Within HSE06 + one-dimensional multiphonon theory, F on O's site next to Ti on Hf's site in monoclinic HfO2 (P21/c) (on the O site with 3 Hf neighbours at a mean 2.08 Å, net spin 0 μB at charge +1 and 1 μB at charge 0, in a metastable form at charge 0) (remark: other routes probably dominate; depends on where the coupling is taken; such values missed their lab check badly, and real capture can be far faster) is found to have a direct non-radiative multiphonon capture cross-section for electrons at room temperature, defect initially in charge state +1 of 1.7e-16 cm², a direct non-radiative multiphonon capture cross-section for electrons at 150 K, defect initially in charge state +1 of 1.2e-16 cm², a direct non-radiative multiphonon capture cross-section for electrons at 450 K, defect initially in charge state +1 of 3.8e-16 cm², a nonradiative electron capture coefficient at room temperature, direct multiphonon emission, for a center initially in charge state +1 of 1.6e-09 cm³/s and a local Arrhenius activation energy of the electron-capture cross-section σ_n at about 300 K, trap charge +1 before capture of 0.04 eV.
Within HISS + one-dimensional multiphonon theory with HSE06 coupling, Fe on Ga's site next to a vacancy of N in wurtzite GaN (P63mc) (net spin 5 μB at charge +1 and 4 μB at charge 0) (remark: other routes probably dominate; such values missed their lab check badly, and real capture can be far faster) is found to have a direct multiphonon hole capture cross-section at room temperature, charge state 0 of 8.3e-22 cm².
The carbon vacancy neighboring vanadium at the silicon position in 4H-SiC (C_h plus Si_h, net spin 0 μB at charge -1, 1 μB at charge -2, metastable at charge -2) was studied in HSE06 + one-dimensional multiphonon theory (remark: from an extrapolated curve; such values missed their lab check badly, and real capture can be far faster), where its direct non-radiative multiphonon capture cross-section for electrons at room temperature, defect initially in charge state -1 equals 5.3e-17 cm², its direct non-radiative multiphonon capture cross-section for electrons at 150 K, defect initially in charge state -1 equals 1.5e-17 cm², its direct non-radiative multiphonon capture cross-section for electrons at 450 K, defect initially in charge state -1 equals 9.4e-17 cm², its nonradiative electron capture coefficient at room temperature, direct multiphonon emission, for a center initially in charge state -1 equals 1e-09 cm³/s and its local Arrhenius activation energy of the electron-capture cross-section σ_n at about 300 K, trap charge -1 before capture equals 0.04 eV.
Antisite zinc on the gallium sublattice neighboring antisite gallium on the zinc sublattice in InGaZnO₄ (P2/m) (cation-ordered structure, total magnetic moment 1 μB for q = +1 and 0 μB for q = 0, metastable configuration at q = 0) was studied in HSE06 + one-dimensional multiphonon theory (remark: other routes probably dominate; such values missed their lab check badly, and real capture can be far faster), where its direct non-radiative multiphonon capture cross-section for electrons at room temperature, defect initially in charge state +1 equals 1.2e-22 cm², its direct non-radiative multiphonon capture cross-section for electrons at 150 K, defect initially in charge state +1 equals 2.3e-24 cm², its direct non-radiative multiphonon capture cross-section for electrons at 450 K, defect initially in charge state +1 equals 2.5e-21 cm², its nonradiative electron capture coefficient at room temperature, direct multiphonon emission, for a center initially in charge state +1 equals 2.8e-15 cm³/s and its local Arrhenius activation energy of the electron-capture cross-section σ_n at about 300 K, trap charge +1 before capture equals 0.19 eV.
Within HISS + one-dimensional multiphonon theory with HSE06 coupling, silver at the zirconium position in baddeleyite (ZrO₂) (spin-polarized, total moment 1 μB at charge state -2 and 0 μB at charge state -3) (remark: such values missed their lab check badly, and real capture can be far faster) is found to have a direct non-radiative multiphonon capture cross-section for electrons at room temperature, defect initially in charge state -2 of 6.3e-24 cm².